Calculated properties

Task: estimate the PET-OMat-S (machine-learned potential) result for PtS₂Se₄Zr₂ (space group P3m1) (remark: doubtful: it includes the strain energy of another functional's geometry).
Answer: formation energy per atom -1.09 eV per atom

Q: What does PET-OMAD-S (machine-learned potential) give for As₂Ga₅In₃P₆ (space group R3m)?
A: The formation energy per atom is -0.28 eV per atom.

Q: What does r2SCAN give for Al₂Cu₄Y (space group I4/mmm)?
A: The formation energy per atom is -0.37 eV per atom.

Task: estimate the LDA result for Cs2YScS4 (space group P-3m1) (remark: doubtful: it includes the strain energy of another functional's geometry).
Answer: formation energy per atom -1.94 eV per atom

Task: estimate the r2SCAN result for AgAlS₂ (space group R-3m).
Answer: formation energy per atom -0.88 eV per atom

Q: What does BEEF-vdW give for Al₂As₃B₄N₃ (space group Amm2)?
A: The formation energy per atom is -0.09 eV per atom.

Task: estimate the r2SCAN result for Ta3NbRu3Co (space group Amm2).
Answer: formation energy per atom -0.25 eV per atom

Task: estimate the MS-B86bl result for As₃Ti₂Y (space group I4/mmm) (remark: doubtful: it includes the strain energy of another functional's geometry).
Answer: formation energy per atom -0.98 eV per atom

Q: What does rev-vdW-DF2 give for Ge₂MgO₄Zn (space group Pmm2)?
A: The formation energy per atom is -1.47 eV per atom.

Task: estimate the PBEsol result for PtTe (space group P63/mmc).
Answer: formation energy per atom -0.22 eV per atom

Q: What does PBEsol give for FeGa₂Ti₂ (space group P4/mbm)?
A: The formation energy per atom is -0.36 eV per atom.

Q: What does r2SCAN give for Bi₃ScSe₂Te₄ (space group Imm2)?
A: The formation energy per atom is -0.35 eV per atom.